We ran rVV10 on GeSc2S4 (R3m) and found that its wavenumber of the lowest-lying optical phonon at the Brillouin zone centre (negative if imaginary) is 35.61 cm-1.
When Y₂Cu₂GeSn (P-6m2, hexagonal) is calculated with LDA, the wavenumber of the lowest-lying optical phonon at the Brillouin zone centre (negative if imaginary) is -89.66 cm-1.